First-principles data

aqueous-phase transformation of octahedral [Mg(OH)2(H2O)4] into trigonal bipyramidal [Mg(OH)2(H2O)3] (both singlets), mass-balanced with liquid-phase water by ωB97M-V/SMD//B3LYP-D4 with 12 explicit outer waters and a learned potential's vibrations (remark: not checked against measurements; unsure by about 10 kJ/mol) → standard Gibbs free energy change at 25 °C 2.0 kJ/mol
amorphous InGaZnO4, O atom (bonded to 2 In and 1 Ga; 2.50 Å from the defect) at interstitial H (charge -1; as H on metal; nearest metals In at 1.9 Å, In at 2.2 Å, Ga at 2.6 Å, Ga at 2.6 Å and Zn at 2.8 Å) by r2SCAN (remark: not checked against measurements; a learned potential made the glass; usually not the lowest form at this charge; without the cell's charged background, about 0.2 eV higher per unit of positive charge; with the core hole its sign may differ) → initial-state O 1s core-level binding energy shift relative to the O average in the defect-free film 0.43 eV, initial-state O 1s core-level binding energy shift relative to the same atom in the defect-free structure -0.14 eV
reaction Al(CH3CH(CH2)CH3)2(Me-amd)* → Al(CH3CH(CH2)CH3)2* + Me-amd* on Al-terminated θ-CuAl2(001), Me-amd: N,N'-dimethylacetamidinate by r2SCAN+rVV10//rev-vdW-DF2 (remark: this method puts whole depositions too far uphill) → energy change of the surface reaction, each species adsorbed on its own 0.37 eV
Zn(NH3)5²⁺ (aq), trig. bipyramidal, 2S + 1 = 1 by B3LYP-D4/C-PCM with no outer waters → N–H bond length for the most positively charged H 1.024 Å, ZPE 496.4 kJ/mol, harmonic wavenumber of the Zn–ligand breathing mode (symmetric stretch) 368 cm⁻¹, co-ordination number of the zinc centre 5
S substituting for Al at the Σ5 (310)[001] symmetric tilt grain boundary in L12 Al3Sc, one solute atom per 1.06 nm² by r2SCAN (remark: not checked against measurements) → solute segregation energy to the energetically preferred site from a substitutional site in bulk Al3Sc (negative if bound) -1.93 eV
amorphous HfO2 with 6.7 OH per nm², H2O adsorbed on a full inhibitor layer of pivalic acid (bound by tBuCOOH + OH* → C5H9O2* + H2O; 3.3 per nm²), 1.19 nm² cell by r2SCAN+rVV10 (remark: this method missed its lab check on layers' densities and losses; one patch of a glass that a learned potential made) → adsorption energy for molecular (undissociated) adsorption, negative if favourable -0.85 eV
clean (100) surface of TiN, MoCl5 adsorbed on a full inhibitor layer of methanethiol (bound by MeSH → CH3S* + ½ H2; 6.2 per nm²), 1.78 nm² periodic slab model by transition-state theory on optB88-vdW//r2SCAN+rVV10 (remark: not checked against measurements; it binds more strongly between the inhibitors; its electronic state is in doubt; the adsorbed precursor is ionized, so this holds only at about one per cell; with estimated vibrations) → Arrhenius Ea for molecular desorption at 400 °C 1.25 eV, log10 of the molecular desorption rate constant in s⁻¹ at 250 °C 4.8, log10 of the molecular desorption rate constant in s⁻¹ at 400 °C 7.5, log10 of the molecular desorption rate constant in s⁻¹ at 550 °C 9.2
amorphous indium gallium zinc oxide with an atomic ratio of In:Ga:Zn = 10:1:1, O atom (bonded to 3 In; 3.92 Å from the defect) at interstitial H (charge -1; as H on metal; nearest metals In at 1.7 Å, In at 2.2 Å, Zn at 2.3 Å, Zn at 3.4 Å and In at 3.5 Å) by HSE06 on r2SCAN geometries (remark: such values missed their lab check; a learned potential made the glass; usually not the lowest form at this charge; includes a lasting rearrangement of the glass) → C_Q (e²qQ/h) of ¹⁷O 4.78 MHz
RhAl in Pm-3m, Rh on Al's site paired with one Al vacancy by r2SCAN (remark: this method missed its lab check on diffusion in compounds) → diffusion barrier 2.05 eV, Ea of diffusion including the defect formation energy, stoichiometric compound at 300 °C 5.66 eV
4H-SiC (0001) surface with the remaining sites H-covered, reaction BH2* → BH* + H* (decomposition of an adsorbed fragment; the group's H moves to a surface Si atom that is two bonds from its site) at two neighbouring top atoms (Si-BH2 and bare Si), 0.98 nm² simulation cell by r2SCAN+rVV10 → net Bader charge of the reacting Si atom at the saddle point 2.84 e, net Bader charge of the reacting B atom at the saddle point 0.05 e, net Bader charge of the reacting H atom at the saddle point -0.64 e
F⁻ attack on a Ge(OH)3-OGeH3 cluster representing GeO2 with Ge–O bond rupture in aqueous medium, 3 extra explicit H2O, [etchant] = 1 M, associative pathway by ωB97M-V/SMD//B3LYP-D4 (remark: this method missed its lab check) → electronic energy of the reactant complex relative to the isolated reactants -64.0 kJ/mol, relative electronic energy of TS1 (Ge–F bond forming, separated reactants = 0) -51.1 kJ/mol, electronic energy of INT1 (adduct) relative to the isolated reactants -72.2 kJ/mol, electronic energy of the second transition state (2 hydrogen transfers) with respect to the isolated reactants 3.3 kJ/mol, INT2 (adduct) electronic energy relative to infinitely separated reactants -13.0 kJ/mol, ΔEel of the Ge–O bond-breaking transition state TS3 vs. separated reactants -10.6 kJ/mol
GaP in F-43m, #216, substitutional Mn on the Ga site at the P-core 30° Shockley partial, Burgers vector 1/6⟨112⟩, line along ⟨110⟩, glide plane (111), core structure: glide set, with its core atoms paired along the line, one defect per 15.4 Å of line by HSE06 on r2SCAN geometries (remark: the same calculation in r2SCAN missed its lab check in Si; includes the potential of a charged line, which depends on the cell) → binding energy to the dislocation (positive = attractive) at a Fermi level 0.36 eV above the VBM 0.71 eV, binding energy to the dislocation (positive = attractive) at a Fermi level 1.34 eV above the VBM 0.65 eV
Si2N2O in Cmc21, vacancy of Si, charge 0, atom: O with 1 Si at 1.56 Å, 2.5 Å from the defect by HSE06 ΔSCF on r2SCAN geometries (remark: such values missed their lab check) → O 1s core-level shift relative to the perfect crystal -3.82 eV
SiF4 adsorbed on a free monolayer of h-BN, coverage 0.74 per nm², intact by r2SCAN+rVV10 (remark: not checked against measurements) → adsorption energy, negative when adsorption is favourable -0.26 eV
bixbyite In2O3 in Ia-3, #206, N_O-N_O complex, charge +3, spin 1/2, about C1 symmetry, nucleus: In with 4 O at 2.06 to 2.12 Å and 2 N at 2.34 to 2.40 Å, 2.4 Å from the atom with the most spin by r2SCAN on HSE06 geometries → indium-115 quadrupole coupling constant eQV_zz/h 473 MHz, local spin population from Voronoi analysis 0.009 electrons
hafnium substituted for niobium at the 180° domain wall on the (11-20) plane of LiNbO3 (space group R3c), Y-wall, charge state -1, defect site (0, 0, 0) in rhombohedral coordinates of the non-polar reference structure, 82 Å² wall area per defect by LDA on r2SCAN+rVV10 geometries (remark: not checked against measurements) → domain-wall motion barrier without the defect, for the same wall area 0.141 eV